First-principles data

r2SCAN predicts that Ir9Rh2Fe in P4/mmm, tetragonal has an elastic constant (C11) of 540 GPa, an elastic constant (C12) of 244 GPa, an elastic constant (C13) of 234 GPa, an elastic constant (C33) of 529 GPa, an elastic constant (C44) of 241 GPa and an elastic constant (C66) of 245 GPa.

r2SCAN gives Ga4Mg4La5 in I4/m, tetragonal (remark: elastically unstable) an elastic constant (C11) of 53.6 GPa, an elastic constant (C12) of 54.9 GPa, an elastic constant (C13) of 33.1 GPa, an elastic constant (C33) of 86.7 GPa, an elastic constant (C44) of 38.6 GPa and an elastic constant (C66) of 34.7 GPa.

r²SCAN+rVV10 predicts that Sc(OH)I2·5H2O in P-1, triclinic has an elastic constant (C45) of 2.6 GPa, an elastic constant (C46) of -3.3 GPa and an elastic constant (C56) of -1.9 GPa.

r2SCAN predicts that AgPdLa2 in P21/m, monoclinic has an elastic constant (C11) of 75.0 GPa, an elastic constant (C12) of 58.1 GPa, an elastic constant (C13) of 50.8 GPa, an elastic constant (C22) of 79.0 GPa, an elastic constant (C23) of 50.2 GPa and an elastic constant (C33) of 66.5 GPa.

r2SCAN predicts that Ag2LaO4 in C2/c, monoclinic has an elastic constant (C11) of 174 GPa, an elastic constant (C12) of 105 GPa, an elastic constant (C13) of 97.9 GPa, an elastic constant (C22) of 276 GPa, an elastic constant (C23) of 113 GPa and an elastic constant (C33) of 165 GPa.

r2SCAN gives PdMo2Ta3 in P4/mmm, tetragonal an elastic constant (C11) of 381 GPa, an elastic constant (C12) of 175 GPa, an elastic constant (C13) of 144 GPa, an elastic constant (C33) of 369 GPa, an elastic constant (C44) of 52.0 GPa and an elastic constant (C66) of 56.5 GPa.

r2SCAN gives Cu2MgSi2 in I4/mmm, tetragonal an elastic constant (C11) of 150 GPa, an elastic constant (C12) of 72.5 GPa, an elastic constant (C13) of 88.8 GPa, an elastic constant (C33) of 197 GPa, an elastic constant (C44) of 26.5 GPa and an elastic constant (C66) of 21.3 GPa.

r²SCAN+rVV10 predicts that SnGeAsP in P3m1 has an elastic constant (C11) of 111 GPa, an elastic constant (C12) of 33.0 GPa, an elastic constant (C13) of 24.7 GPa, an elastic constant (C33) of 54.9 GPa, an elastic constant (C44) of 36.3 GPa and an elastic constant (C14) of 13.9 GPa.

r2SCAN gives ZnMgYLa in P4mm, tetragonal an elastic constant (C11) of 63.6 GPa, an elastic constant (C12) of 35.9 GPa, an elastic constant (C13) of 37.0 GPa, an elastic constant (C33) of 54.1 GPa, an elastic constant (C44) of 34.5 GPa and an elastic constant (C66) of 37.9 GPa.

r2SCAN predicts that Zn8PdNi2 in C2/m, monoclinic has an elastic constant (C46) of 8.4 GPa.

r2SCAN gives InZn3CuS5 in P1, triclinic an elastic constant (C24) of -0.2 GPa, an elastic constant (C25) of 0.0 GPa, an elastic constant (C26) of 0.2 GPa, an elastic constant (C34) of -0.1 GPa, an elastic constant (C35) of 0.1 GPa and an elastic constant (C36) of -0.1 GPa.

r2SCAN gives rossite (CaV2O6·4H2O) an elastic constant (C24) of 2.9 GPa, an elastic constant (C25) of 3.8 GPa, an elastic constant (C26) of -5.8 GPa, an elastic constant (C34) of -12.9 GPa, an elastic constant (C35) of 4.0 GPa and an elastic constant (C36) of -5.3 GPa.

r²SCAN+U predicts that SrCaMnP2O8 in P-1, triclinic has an elastic constant (C45) of -2.1 GPa, an elastic constant (C46) of -0.4 GPa and an elastic constant (C56) of 2.2 GPa.

r²SCAN+rVV10 predicts that PtY4Te2Se in P2/m, monoclinic has an elastic constant (C44) of 47.7 GPa, an elastic constant (C55) of 43.1 GPa, an elastic constant (C66) of 36.6 GPa, an elastic constant (C15) of -12.9 GPa, an elastic constant (C25) of 19.7 GPa and an elastic constant (C35) of -1.1 GPa.

r2SCAN predicts that RhNiB in C2/m, monoclinic has an elastic constant (C44) of 125 GPa, an elastic constant (C55) of 98.1 GPa, an elastic constant (C66) of 107 GPa, an elastic constant (C15) of -23.3 GPa, an elastic constant (C25) of 0.5 GPa and an elastic constant (C35) of 38.9 GPa.

r2SCAN predicts that NiAs-type MnSe has an elastic constant (C11) of 115 GPa, an elastic constant (C12) of 49.1 GPa, an elastic constant (C13) of 41.6 GPa, an elastic constant (C33) of 135 GPa and an elastic constant (C44) of 29.0 GPa.

r2SCAN predicts that GaCu2 in P-62m, hexagonal has an elastic constant (C11) of 232 GPa, an elastic constant (C12) of 111 GPa, an elastic constant (C13) of 83.5 GPa, an elastic constant (C33) of 226 GPa and an elastic constant (C44) of 33.3 GPa.

r²SCAN+U gives Fe7P6O24 in P-1, triclinic an elastic constant (C45) of 0.5 GPa, an elastic constant (C46) of 1.5 GPa and an elastic constant (C56) of 0.2 GPa.

r2SCAN gives RbBi(SCN)4 in P21212 an elastic constant (C44) of 6.3 GPa, an elastic constant (C55) of 7.3 GPa and an elastic constant (C66) of 10.5 GPa.

r2SCAN gives Ni3Pt in Pmmn an elastic constant (C44) of 84.8 GPa, an elastic constant (C55) of 43.4 GPa and an elastic constant (C66) of 66.2 GPa.

r2SCAN predicts that Pt3Rh3Cr2 in Pmmm, orthorhombic has an elastic constant (C44) of 158 GPa, an elastic constant (C55) of 158 GPa and an elastic constant (C66) of 152 GPa.

r²SCAN+rVV10 predicts that InPSeS3 in P1 has an elastic constant (C11) of 45.0 GPa, an elastic constant (C12) of 8.6 GPa, an elastic constant (C13) of 24.7 GPa, an elastic constant (C22) of 39.2 GPa, an elastic constant (C23) of 23.6 GPa and an elastic constant (C33) of 37.9 GPa.

r²SCAN+rVV10 predicts that C4H8N10O4 in P21/c has an elastic constant (C46) of -14.3 GPa.

r2SCAN gives Mo3V in Immm, orthorhombic an elastic constant (C44) of 155 GPa, an elastic constant (C55) of 89.8 GPa and an elastic constant (C66) of 90.3 GPa.